{"compound": "tetragonal NiIrMn6N2", "space_group": "P4/mmm", "method": "DFT (r2SCAN)", "DOS within ~0.2 eV of EF [states/eV per atom]": 1.184}
{"compound": "trigonal Sb3Se2S", "space_group": "P-3m1", "method": "PBE+D3", "remark": "doubtful", "DOS within ~0.2 eV of EF [states/eV per atom]": 0.451}
{"compound": "dhcp Al", "space_group": "P63/mmc", "method": "revPBE", "DOS within ~0.2 eV of EF [states/eV per atom]": 0.404, "mean Fermi velocity ⟨vF⟩ [10⁵ m/s]": 13.03}
{"compound": "TiSSe", "system": "sheet", "method": "DFT (PBEsol)", "DOS within ~0.2 eV of EF [states/eV per atom]": 0.246}
{"compound": "orthorhombic Ru2PAs", "space_group": "Pmc21", "system": "+2.25% shear strain between [010] and [001]", "method": "DFT (PBE)", "DOS within ~0.2 eV of EF [states/eV per atom]": 0.545, "E_strain [meV atom⁻¹]": 1.502, "stress in shear [GPa]": 1.438}
{"compound": "rhombohedral Pt2LaSi", "space_group": "R-3m", "system": "-1% uniaxial strain along [11-20]", "method": "DFT (PBEsol)", "DOS within ~0.2 eV of EF [states/eV per atom]": 0.450, "mean Fermi velocity ⟨vF⟩ [10⁵ m/s]": 6.163, "E_strain [meV atom⁻¹]": 0.922, "σ (uniaxial, tension positive) [GPa]": -1.329}
{"compound": "HfWMo2N4", "space_group": "P2/m", "method": "DFT (LDA)", "DOS within ~0.2 eV of EF [states/eV per atom]": 0.448}
{"compound": "orthorhombic Al2Ti", "space_group": "Cmmm", "system": "+1.5% biaxial strain in the (001) plane", "method": "DFT (PBEsol)", "DOS within ~0.2 eV of EF [states/eV per atom]": 0.462, "E_strain [meV atom⁻¹]": 4.595, "direction-averaged in-plane stress σip (positive for tension) [GPa]": 3.180}
{"compound": "hexagonal Co3Ge2", "space_group": "P-6m2", "system": "+1.5% uniaxial strain along [0001]", "method": "optB88-vdW", "DOS within ~0.2 eV of EF [states/eV per atom]": 0.931, "spin polarization ratio near the Fermi energy [%]": -29.61, "highest spin magnetic moment among all atomic sites [μB]": 0.722}
{"compound": "rhombohedral WZrSiN", "space_group": "R3m", "system": "at 5 GPa", "method": "revPBE", "DOS within ~0.2 eV of EF [states/eV per atom]": 0.591, "mean Fermi velocity ⟨vF⟩ [10⁵ m/s]": 3.680}
{"compound": "La3YN", "space_group": "Pm-3m", "system": "on the lattice of La3InN", "method": "DFT (r2SCAN)", "DOS within ~0.2 eV of EF [states/eV per atom]": 0.844}
{"compound": "Ga2NP", "space_group": "R3m", "system": "on the lattice of Al2NP", "method": "DFT (PBEsol)", "DOS within ~0.2 eV of EF [states/eV per atom]": 0.081}
{"compound": "HfTaSe4", "space_group": "C2/m", "system": "-3% biaxial strain in the (001) plane, other dimensions held", "method": "PBE+D3(BJ)", "DOS within ~0.2 eV of EF [states/eV per atom]": 0.347, "E_strain [meV atom⁻¹]": 15.30, "direction-averaged in-plane stress σip (positive for tension) [GPa]": -3.916}
{"compound": "tetragonal GaMn6Ge", "space_group": "P4/mmm", "method": "DFT (PBE)", "DOS within ~0.2 eV of EF [states/eV per atom]": 1.159, "spin polarization ratio near the Fermi energy [%]": 29.02, "highest spin magnetic moment among all atomic sites [μB]": 1.999}
{"compound": "tetragonal Al2CuNi", "space_group": "P4/mmm", "system": "-4.5% biaxial strain in the (110) plane", "method": "DFT (PBE)", "DOS within ~0.2 eV of EF [states/eV per atom]": 0.245, "mean Fermi velocity ⟨vF⟩ [10⁵ m/s]": 8.732, "E_strain [meV atom⁻¹]": 51.42, "direction-averaged in-plane stress σip (positive for tension) [GPa]": -15.76}
{"compound": "rhombohedral AlPtMo3Nb3", "space_group": "R3", "system": "-1% uniaxial strain along [0001]", "method": "DFT (PBE)", "DOS within ~0.2 eV of EF [states/eV per atom]": 1.198, "E_strain [meV atom⁻¹]": 0.933, "σ (uniaxial, tension positive) [GPa]": -1.960}
{"compound": "trigonal CrWTaC", "space_group": "P-3m1", "system": "+2.4% uniaxial strain along [0001], other dimensions held", "method": "optB88-vdW", "DOS within ~0.2 eV of EF [states/eV per atom]": 0.901, "E_strain [meV atom⁻¹]": 9.584, "σ (uniaxial, tension positive) [GPa]": 9.197}
{"compound": "rhombohedral AlIn3PSb3", "space_group": "R3m", "method": "DFT (PBEsol)", "DOS within ~0.2 eV of EF [states/eV per atom]": 0.432}
{"compound": "tetragonal CuSiN2", "space_group": "I-42d", "system": "at 2.5 GPa", "method": "DFT (PBE)", "remark": "doubtful", "DOS within ~0.2 eV of EF [states/eV per atom]": 0.437, "spin polarization ratio near the Fermi energy [%]": -32.54}
{"compound": "tetragonal VZrC2", "space_group": "P4/mmm", "method": "DFT (PBE)", "DOS within ~0.2 eV of EF [states/eV per atom]": 0.493, "mean Fermi velocity ⟨vF⟩ [10⁵ m/s]": 3.905, "isotropically averaged Drude plasma energy [eV]": 4.530, "free-carrier plasma energy in the ab plane [eV]": 4.041, "Drude plasma energy ħω_p along the c axis [eV]": 5.378, "(ρλ)_avg over directions [10⁻¹⁶ Ω m²]": 10.50}
{"compound": "tetragonal ZnCu2Ni", "space_group": "P4/mmm", "method": "RPBE", "DOS within ~0.2 eV of EF [states/eV per atom]": 0.307, "mean Fermi velocity ⟨vF⟩ [10⁵ m/s]": 5.966}
{"compound": "rhombohedral Ag4SrSb2", "space_group": "R-3m", "system": "on the lattice of SrAg4Bi2", "method": "revPBE", "DOS within ~0.2 eV of EF [states/eV per atom]": 0.100}
{"compound": "cubic NiRuMo6", "space_group": "Pm-3", "system": "-4.5% uniaxial strain along [001], other dimensions held", "method": "DFT (LDA)", "DOS within ~0.2 eV of EF [states/eV per atom]": 1.222}
{"compound": "monoclinic Ni3PtSi4", "space_group": "Pm", "method": "DFT (r2SCAN)", "DOS within ~0.2 eV of EF [states/eV per atom]": 0.265}